DFT results

V4WFe5 [P4/mmm] was studied in r²SCAN, where its states at the Fermi level equals 0.74 per eV per atom.

Sr<sub>2</sub>ZnSn<sub>3</sub> [P6<sub>3</sub>/mmc, #194] was studied in r²SCAN, where its states at the Fermi level equals 0.073 per eV per atom.